Computed values

DFT (r2SCAN) run on antifluorite K2O (Fm-3m) finished: mean electron effective mass = 0.42 m_e
r²SCAN with independent particles and HSE06's gap, at long wavelengths run on Br6 In3 Sc1 (No. 148), gap: HSE06, wavelength: 589, thickness: 500 finished: long-wave refractive index by independent particles = 2.18, long-wave birefringence by independent particles = 0.037